{"compound": "hexagonal CrH", "space_group": "P6₃/mmc", "method": "SCAN", "isotropic Poisson's ratio": 0.114}
{"compound": "CsCl-type YMg", "method": "vdW-DF-cx", "isotropic Poisson's ratio": 0.282, "elastic constant C11 [GPa]": 51.3, "elastic constant C12 [GPa]": 36.0, "elastic constant C13 [GPa]": 36.0, "experimental value": "C11 = 53.3 GPa, C12 = 36.4 GPa"}